First-principles data

Compound & Symmetry & Functional & Result \\
\hline
AlCu$_5$Ge & P4/mmm, #123 & DFT-r2SCAN & shortest Cu–Ge distance 2.42 Å; shortest Cu–Al distance 2.55 Å; minimum Cu–Cu interatomic distance 2.55 Å \\
MnNb$_2$Ti$_3$ & P2$_1$/m, #11 & DFT-r2SCAN & electric field gradient (EFG) V$_{zz}$ at manganese nuclei -0.80 ×10²¹ V/m²; EFG asymmetry (Mn) 0.88; Mn NQCC (absolute value) 6.39 MHz; highest-frequency Mn NQR line 1.72 MHz \\